Formula, Symmetry, Method, Remark, Enthalpy of mixing ΔH_mix from the I422 end members SrIn₂S₄ and SrGa₂S₄ [meV/atom]
SrInGaS4, I222, vdW-DF3-opt1, doubtful: it includes the strain energy of another functional's geometry, 4.327